At the B2GP-PLYP-D3(BJ)//ωB97X-D3(BJ) level, gaseous IrCp(CO)(SMe2) (name: carbonyl(cyclopentadienyl)(dimethyl sulfide)iridium) (remark: not checked against measurements; the ion is at best metastable; a dipole-bound anion wouldn't show in this basis) shows an adiabatic electron affinity (anion is a weakly bound complex of fragments) of -0.26 eV.
According to CCSD(T)//ωB97X-D3(BJ), gaseous C2HF (name: fluoroacetylene) (remark: the ion is at best metastable) has an adiabatic electron affinity of -0.24 eV.